DFT results

We ran GGA-PBEsol on HgCd₄SeTe₄ in R3m (biaxial ε_∥ = +0.75%, (0001) plane) and found that its total energy per atom referenced to zero strain is 0.854 meV per atom and its average in-plane stress (σ_xx + σ_yy)/2 (tensile > 0) is 0.549 GPa.

When TiN (titanium nitride) in P6̄m2 is calculated with AM05+SOC, the near-Fermi-level density of states (DOS, window half-width ≈ 0.2 eV) is 0.756 states/eV per atom, the largest local magnetic moment (spin contribution) is 0.331 μB and the maximum absolute m_orb over all atomic sites is 0.007 μB.

We ran vdW-DF on CaSc₂Ir₃ in P4/mmm and found that its volume is 18.4 Å³/atom.

We ran GGA-PBEsol on Mg₆SnO₈ in Fm3̄m and found that its VRH Poisson's ratio is 0.211, its speed of sound (longitudinal, polycrystalline) is 7.837 km s⁻¹, its polycrystalline shear wave velocity is 4.741 km s⁻¹ and its Debye temperature Θ_D from the average sound velocity is 714.1 K.

We ran HSE on NaSeO₄ in P1̄ (remark: doubtful) and found that its hole eff. mass (directional harmonic avg.) is 8.361 m0.

We ran GGA-PBEsol on Pb₃Sn₂S₃Se₂ in R3m (2 GPa) and found that its volume is 25.1 Å³/atom.

We ran GGA-PBEsol on RaInO₆I in P312 (remark: without LO-TO splitting) and found that its top zone-centre optical mode is 669 cm-1.

When TiHf₂V in F4̄3m is calculated with GGA-PBEsol, the volume is 18.1 Å³/atom.

When Na₂RbPS₄ in I4̄2m is calculated with r²SCAN, the m_e* is 0.74 m0.

When In2TeS4 in C2/m is calculated with LDA, the volume is 24.2 Å³/atom.

When PdAu₄Sn in C2/m is calculated with r²SCAN (remark: without LO-TO splitting), the top zone-centre optical mode is 144 cm-1.

We ran BEEF-vdW on VSbO₅ in P4/nmm and found that its hole eff. mass (directional harmonic avg.) is 2.086 m0.